[r2SCAN meta-GGA] orthorhombic CoZr₃ in Cmcm, V_Co×, Co-rich: formation energy without structural relaxation = 1.43 eV, net moment change = 3.3 μ_B
[r2SCAN meta-GGA] PdP2 in C2/c, (110) surface, ending in half a plane of P over Pd, from the bulk band edges: valence band maximum below the vacuum level = 4.7 eV
[r2SCAN+rVV10] C12H6Br2Cu2FeN8 in C2/c, (100) surface, ending in Cu over C: E_surf = 0.2 J m-2
[r2SCAN with HSE06 band edges] CuIn2PS2 in I-4m2, N on S's site (remark: further charges may be stable): (0/−1) thermodynamic transition level above the valence band edge = 0.49 eV, (0/−1) thermodynamic transition level below the conduction band edge = 0.49 eV
[r2SCAN meta-GGA] (011̄2)-oriented rhombohedral Sc₃S₂ surface in R3̄m, top layer Sc, then S, Sc and S: work function Φ = 3.0 eV
[r2SCAN meta-GGA] InGaZnO4 in P2/m, Li on Zn's site next to interstitial F, an ordered alloy (remark: Li_Zn–F_i can rearrange into a lower defect; F_i can rearrange into a lower defect): binding energy for (Li_Zn–Fᵢ)′ from Li_Zn′ + Fᵢ× (positive means attraction) = 0.21 eV, binding energy for (Li_Zn–Fᵢ)′′ from Li_Zn′ + Fᵢ′ (positive means attraction) = -0.31 eV
[r2SCAN meta-GGA] Zn2GeSiN4 in P21, (10-1) surface, ending in N (out of ZnN) over Zn (out of ZnN) and Zn: E_surf = 2.7 J m-2
[r2SCAN meta-GGA] (001)-oriented monoclinic Sc₅SbSe₅ surface in C2/m, top layer half a plane of Se, then Sc and Se: work function Φ = 3.9 eV
[HSE06 hybrid DFT] (101)-oriented chalcopyrite beryllium silicon nitride surface, top layer half a plane of N, then Be, N and Si, from the bulk band edges: electron affinity = 3.9 eV
[r2SCAN+rVV10] Zn₀.₁Cd₀.₉Te in P6₃mc, random-alloy phase: heat of mixing = 2.9 meV atom⁻¹, regular solution parameter Ω = 0.065 eV per shared site, theoretical density = 5.76 g/cc, deviation from Vegard's law, (V − V_Vegard)/V_Vegard = -0.1 %
[HSE06 hybrid DFT] orthorhombic ZnSr₂S₃ in Pnma, Li_Sr, 4c site (0.24, 0.25, 0.96) (remark: further charges may be stable): (+1/−1) thermodynamic transition level above the valence band edge = 0.57 eV, (+1/−1) thermodynamic transition level below the conduction band edge = 2.81 eV
[HSE06 hybrid DFT] zinc blende boron nitride, Coᵢ migration, 1+ charge state, unpaired electrons: 2: migration barrier for 3D diffusion = 1.55 eV
[r2SCAN+rVV10 with HSE06 band edges] caesium bismuth bromide perovskite, Brᵢ: unpaired-spin count for q = +1 = 0.00, unpaired-spin count for q = 0 = 1, unpaired-spin count for q = -1 = 0.00
[r2SCAN meta-GGA] tetragonal NiLaSi in I4₁md, interchange of one Ni atom and one Si atom, charge: 0: swap energy ΔE_swap for two nearby atoms = 0.76 eV
[r2SCAN meta-GGA] orthorhombic disilicon dinitride oxide in Cmc2₁, O_N–V_N center (remark: v_N can rearrange into a lower defect): binding energy for (O_N–V_N)•• from O_N• + V_N• (positive means attraction) = -0.56 eV, binding energy for (O_N–V_N)× from O_N• + V_N′ (positive means attraction) = 2.19 eV, binding energy for (O_N–V_N)′ from O_N× + V_N′ (positive means attraction) = 1.60 eV, binding energy for (O_N–V_N)′′ from O_N′ + V_N′ (positive means attraction) = 0.52 eV
[r2SCAN meta-GGA] (101̄0)-oriented hexagonal Pd₅Ca surface in P6/mmm, top layer Pd, then 2 Pd and, on the other side, top layer CaPd, then Pd: surface energy γ̄ (mean of top and bottom surfaces) = 1.38 J m-2, average of the principal surface stresses (mean of both faces, tension positive) = 0.5 N/m